The reaction O-H* + Hf(NMe2)4 → O-Hf(NMe2)3* + HNMe2 (Hf(NMe2)4 = tetrakis(dimethylamido)hafnium) at a full inhibitor layer of pyrrole (bound by pyrrole + OH* → C4H4N* + H2O; 3.3 per nm²), less one molecule per cell, on amorphous HfO2 film surface with an areal OH density of 6.7/nm² (1.19 nm² cell) was studied in HSE06-D3(BJ)//r2SCAN+rVV10 (remark: not checked against measurements; one patch of a glass that a learned potential made; the top may be a constrained point on the way into the layer), where its E_TS relative to the separated reactants equals -1.14 eV and its transition-state energy difference between the inhibited and uninhibited surfaces (inhibited − uninhibited, each at its best site) equals 0.92 eV. Within HSE06 on r2SCAN geometries, an O atom (bonded to 1 In, 1 Ga and 1 Zn; 3.79 Å from the defect) at interstitial H (charge +1; as a hydroxyl; nearest metals Ga at 2.4 Å, Zn at 2.5 Å, Ga at 2.7 Å, Ga at 3.4 Å and Zn at 3.5 Å) in low-density non-crystalline InGaZnO4 (mass density 5.24 g/cm³) (remark: such values missed their lab check; a learned potential made the glass) is found to have a nuclear quadrupole coupling constant C_Q of ¹⁷O of 5.97 MHz. Within transition-state theory on r2SCAN+rVV10, the reaction N-H* + Ge2H6 → N-GeH3* + GeH4 on NH2/NH-terminated amorphous Si3N4 (4.3 NH2/nm², 4.3 NH/nm²) (1.16 nm² cell, gas at 10 Pa) (remark: this method missed its lab check on sticking probabilities; its edge-sharing tetrahedra may be unusually reactive; one patch of a glass that a learned potential made; the slab has a lower form) is found to have a common logarithm of the net per-site reaction rate in s⁻¹ at 150 °C, competition from other reactions ignored of -12.2, a common logarithm of the net per-site reaction rate in s⁻¹ at 250 °C, competition from other reactions ignored of -9.8, a common logarithm of the net per-site reaction rate in s⁻¹ at 350 °C, competition from other reactions ignored of -8.2 and a common logarithm of the net per-site reaction rate in s⁻¹ at 450 °C, competition from other reactions ignored of -7.0. BF3 adsorbed on bare Si(100), with buckled dimers (p(2×2)) (coverage 0.85 per nm², reacted: split into BF2 (on Si) and F (on Si), 1 B-F bond opened) was studied in r2SCAN+rVV10 (remark: this method missed its lab check; other products may be lower), where its E_ads for reactive adsorption from the gas phase (negative if exothermic) equals -1.66 eV. Within r2SCAN+rVV10, one H2O molecule in amorphous SiO2 (at one cell's lowest site, centred 2.69 Å from the nearest atom of the undisturbed glass, closest contact H to O 2.06 Å, at rest) (remark: a learned potential made the glass) is found to have a Bader charge q_mol of the molecule of -0.01 e, a max. bond length (molecule) of 0.968 Å, a largest shift in position of a host atom of 0.17 Å and an E_strain (glass) of 0.05 eV. Within transition-state theory on r2SCAN+rVV10, the reaction [C8H17S]* + MoCl5 → Cl* + [C8H17S]MoCl4* at a full inhibitor layer of 1-octanethiol (bound by OctSH → C8H17S* + ½ H2; 5.9 per nm²) on bare Mo(110) (1.54 nm² cell, gas at 10 Pa) (remark: not checked against measurements; from a constrained structure, not a true saddle; the adsorbed precursor is ionized, so this holds only at about one per cell; the top may be a constrained point on the way into the layer; with estimated vibrations) is found to have an Arrhenius activation energy referenced to the adsorbed state at 400 °C of 2.67 eV, a log10 of the pre-exponential factor for the reaction from the adsorbed state in s⁻¹ at 400 °C of 12.4 and a log10[k(400 °C)/s⁻¹] for the adsorbed precursor state reacting of -7.6. The reaction benzotriazole → C6H4N3* + H* (by C-H scission) on bare Ru(0001) (1.01 nm² cell, gas at 10 Pa) was studied in transition-state theory on rev-vdW-DF2//r2SCAN+rVV10 (remark: this method missed its lab check on sticking probabilities; assumes that the H is carried off; with estimated vibrations), where its common logarithm of the net per-site reaction rate in s⁻¹ at 150 °C, competition from other reactions ignored equals 3.2, its common logarithm of the net per-site reaction rate in s⁻¹ at 250 °C, competition from other reactions ignored equals 4.3, its common logarithm of the net per-site reaction rate in s⁻¹ at 350 °C, competition from other reactions ignored equals 4.3 and its common logarithm of the net per-site reaction rate in s⁻¹ at 450 °C, competition from other reactions ignored equals 4.3. the third transition state in the aqueous cleavage of the Hf-O bond of Hf(OH)3-OAl(OH)2(H2O) (a cluster model of doped or mixed HfO2) by H3PO4 (3 further explicit waters, etchant at 1 mol/L, a path on which the metal first binds the new group; at this point: Hf-O breaks) was studied in B3LYP-D4/C-PCM, where its Hf–O_LG distance (LG: leaving group) equals 3.232 Å and its magnitude of the imaginary vibrational frequency equals 135 cm-1.